Ba5ClCo5O13 [C2/m] by r²SCAN+U → electrons per atom (filled shells, O 2p) 5.1, band centre from the valence band top (filled shells, O 2p) -3.08 eV
Cl7Cu2Pb2 [C2/m] by r²SCAN+U+rVV10 → mean Bader basin volume (Pb) 25.9 Å³, mean Bader basin volume (Cu) 13.4 Å³, mean Bader basin volume (Cl) 30.5 Å³
Ca2NiO6Po [P21/c] by r²SCAN+U → distance to the next valence band of its spin 0.07 eV
Ag3MnO4 [C2/c] by r²SCAN+U → elastic constant (C11) 68.8 GPa, elastic constant (C12) 65.1 GPa, elastic constant (C13) 68.6 GPa, elastic constant (C22) 99.3 GPa, elastic constant (C23) 82.0 GPa, elastic constant (C33) 128 GPa
AgAu4Si3Sr2 [P-4m2] by r2SCAN → interband ε2 (3 eV) 8.5, interband ε2 (5 eV) 5.7
P2Sn2Sr [P-3m1] by r²SCAN+rVV10 → field gradient Vzz (Sr) -0.98 ×10²¹ V/m², field gradient's asymmetry (Sr) 0.00, quadrupole coupling size (Sr) 7.23 MHz, highest NQR line (Sr) 1.20 MHz, field gradient Vzz (Sn) -10.0 ×10²¹ V/m², field gradient's asymmetry (Sn) 0.00
Sr2RhPt [Amm2] by r2SCAN → states at the Fermi level per eV per atom of its element (Sr 4d) 0.27, states at the Fermi level per eV per atom of its element (Rh 4d) 0.75, states at the Fermi level per eV per atom of its element (Pt 5d) 0.37
B2CoSc [Pnma] by r2SCAN → nearest neighbours (B–B) 1.68 Å, nearest neighbours (Co–B) 2.09 Å, nearest neighbours (Sc–B) 2.44 Å